Simulation summary

wurtzite gallium mononitride (P6_3mc), complex of a gallium monovacancy and an iron-on-gallium substitution, net spin 5 μB at charge -1 and 6 μB at charge -2 / HISS (remark: may be a broken-symmetry spin state; the spin is unsure; from an extrapolated curve; such barriers missed their lab check, and real ones can be far lower) / classical activation energy for hole capture at charge -2, from the CC diagram: 1.39 eV
Si–O bond scission in aqueous SiF3-OSi(OSiH3)3, a molecular model of SiO2, by H2O with the aid of H3PO4, 3 further explicit waters, etchant at 1 mol/L, associative path / ωB97M-V/C-PCM//B3LYP-D4 (remark: this method missed its lab check) / free energy of activation ΔG_act (25 °C, max. rise from reactants or any prior minimum): 39.8 kJ mol⁻¹ / log10 of the Eyring rate constant per bond (s⁻¹) at 25 °C and 1 M etchant: 5.8
bulk solid phase of SnF4 (I4/mmm), etch reaction SnF4(s) + 4 Htfac(g) → Sn(tfac)4(g) + 4 HF(g) (tfac = trifluoroacetylacetonate) / HSE06-D3(BJ)//r²SCAN+rVV10 (remark: only r2SCAN+rVV10 has a lab check's verdict) / energy of the overall reaction per atom removed: 1.89 eV
TaF5 adsorbed on the Al-terminated Al3Ta(110) surface pre-covered by 15.1 F nm⁻², 1.4 nm² cell / RPBE//rev-vdW-DF2 (remark: the same calculation in rev-vdW-DF2 missed its lab check on clean surfaces; the surface itself rearranges; the layer rearranges into a lower form than its reference; an adsorbed state may be short-lived; the layer has a lower arrangement that the search missed; the search may have missed a lower arrangement of the layer; may include a further rebuilding of the surface) / adsorption energy (negative values indicate binding): 0.16 eV
clean (0001) surface of cobalt, surface Co atom (bonded to H and 9 Co; level with the adsorbate-free surface's top heavy atom; one of 2 alike) beside reacted SiH3Cl (split into ClH2Si (on Co) and H (on Co)), coverage 1.19 per nm² / PBEsol ΔSCF on r²SCAN+rVV10 geometries (remark: its lab check passed, but had no case like this; other products may be lower; about the mean of a spin-split line) / binding energy offset of the cobalt 2p3/2 photoemission peak from the substrate's own peak: -0.17 eV
amorphous Al2O3 on the (001) surface of bixbyite In2O3, O atom (bonded to 3 Al at 1.73 to 1.94 Å; 2.1 Å from the defect's centre; 2.4 Å into the amorphous Al2O3 from the interface) at an O vacancy (charge +2; 1.9 Å into the amorphous Al2O3 from the interface) in a stack / HSE06 (remark: one small model of the interface; includes a wider rearrangement of the stack) / ground-state IAO charge of O: -0.90 e
adlayer of HfCp on Si-terminated HfSi(210) (axes b < c < a), 2.14 nm² cell / rev-vdW-DF2 / work function at an adsorbate density of 4.2 nm⁻²: 3.13 eV / layer-averaged Bader charge of the adsorbates at a surface density of 4.2 nm⁻²: 0.29 e / work function at an adsorbate density of 4.7 nm⁻²: 3.14 eV / layer-averaged Bader charge of the adsorbates at a surface density of 4.7 nm⁻²: 0.25 e
gaseous Cr(CO)4, name: tetracarbonylchromium / r²SCAN-D4//ωB97X-D3(BJ) / adiabatic electron affinity Eea: 2.01 eV
Na2Si2O5 glass, one H2 molecule, at one cell's bottleneck, in a ring of 3 Na, 3 Si and 6 O atoms, centred 0.63 Å from the nearest atom of the undisturbed glass, closest contact H to O 1.94 Å / PBE0-D3(BJ) on r²SCAN+rVV10 geometries (remark: not checked against measurements; a learned potential made the glass; bonds of the glass change; the top is approximate, as no saddle converged) / Ea for permeation (highest transition state on the easiest route through the glass vs. the free gas): 0.77 eV / percolation barrier for diffusion through the glass, measured from the deepest site: 0.96 eV
gaseous Rh(thd)(CO)2, name: dicarbonyl(2,2,6,6-tetramethyl-3,5-heptanedionato)rhodium / G0W0@ωB97X-D3(BJ)//ωB97X-D3(BJ) (remark: not checked against measurements) / EB of occupied level 7 (numbered from the HOMO, degenerate levels grouped): 11.2 eV / EB of occupied level 8 (numbered from the HOMO, degenerate levels grouped): 11.9 eV / EB of occupied level 9 (numbered from the HOMO, degenerate levels grouped): 12.7 eV / EB of occupied level 10 (numbered from the HOMO, degenerate levels grouped): 13.0 eV / EB of occupied level 11 (numbered from the HOMO, degenerate levels grouped): 13.0 eV / EB of occupied level 12 (numbered from the HOMO, degenerate levels grouped): 13.2 eV
Ta2Si (I4/mcm), free-standing 0.84 nm diameter [110] nanowire, 30 atoms per repeat, as Ta20Si10 / PBEsol + non-self-consistent spin-orbit coupling on rescaled r²SCAN geometries (remark: partly reconstructed from the ideal cut; run without spin, though it may be magnetic) / electronic density of states at the Fermi energy, N(EF): 0.752 states/(eV atom)
cubic diindium trioxide, complex of a gallium-on-indium substitution and a carbon-on-oxygen substitution, charge +3, spin 1/2, on the In site with 6 O at a mean 2.19 Å, about C1 symmetry, nucleus: O with 4 In at 2.13 to 2.34 Å, 2.13 Å from the atom with the most spin / r²SCAN on HSE06 geometries (remark: probably depends on the cell's size; in a test radical the isotropic part was over 25% off the all-electron value) / isotropic ¹⁷O HFCC: -63.4 MHz / ¹⁷O dipolar hyperfine coupling T (A∥ = a_iso + 2T): -3.09 MHz